DFT results

Crystal; Space group; System; Functional; Remark; Result
RuF5* dissociation to RuF4* + F* on C2H5/Ru(0001) with 4.9 C2H5 species/nm²; -; slab area 1.02 × 10⁻¹⁴ cm² per cell; RPBE//rev-vdW-DF2; "the layer rearranges into a higher form than its reference, and a lower one may exist; the layer has a lower arrangement that the search missed; the search may have missed a lower arrangement of the layer; further bonds break past the saddle"; Ea from the adsorbed reactant 0.17 eV
(101)-oriented alpha-cristobalite SiO2 with 4.9 Q3 Si-OH surface sites per nm²; -; band of the umbrella of CH3 bonded to Si (3 modes per cell) at the reacting site before the step O-SiMe3* + SiH2(NEt2)2 → O-SiH2(NEt2)* + SiMe3(NEt2) (earlier: SiMe3(NMe2) binds at O-H and loses NMe2 as HNMe2), computational cell 1.6 nm² in area; PBEsol; not checked against measurements; IR intensity per cell with the field normal to the surface 21 km/mol
second intermediate of the SiH2(OH)–GeH3 cluster (modelling SiGe) during aqueous cleavage of its Si–Ge bond by OH⁻ with N(CH3)4⁺; -; "3 further explicit waters, etchant at 1 mol/L, its parts already together, associative path; at this point: with the bond broken and a new group on the center"; B3LYP-D4/C-PCM; -; r(Si–Ge_leaving) 4.297 angstrom
MgZn7Se8; F-43m; As on Mg's site, an ordered alloy; DD-RSH-CAM; -; "trap level Et − Ev (2+/1+) 0.69 eV; trap depth Ec − Et (2+/1+) 2.51 eV; trap level Et − Ev (1+/0) 2.19 eV; trap depth Ec − Et (1+/0) 1.01 eV; trap level Et − Ev (0/1-) 2.69 eV; trap depth Ec − Et (0/1-) 0.51 eV"